Simulation summary

crystal, system, theory, remark, result
ZrSe2-supported ZrSSe layer (Se-Zr-S bottom to top) in AbC CbA registry, "registry given bottom first, anions in caps, strained to a shared lattice constant a", r2SCAN+rVV10, not checked against measurements, energy relative to AbC AcB stacking 70.13 meV per unit cell; interlayer spacing between the facing atomic planes 3.701 Å; electrostatic potential step (vacuum above minus below) 94.5 mV
CdI2-type ZnCl2 layer stacked antiparallel on HfS2 in the AbC BaC configuration, "registry given bottom first, anions in caps, strained to a shared lattice constant a", HSE06-D3(BJ) on r2SCAN+rVV10 geometries, "not checked against measurements; sensitive to the layer spacing, which this method didn't relax", energy relative to AbC AcB stacking 8.60 meV per unit cell